Within HSE06@PBE, an atomically thin sheet of Bi1 Ge1 In1 Se4 is found to have a calculated band gap of 1.10 eV.
Cd1 Se1 Te5 Zn5 (space group P3m1) was studied in WC, where its calculated band gap equals 0.39 eV.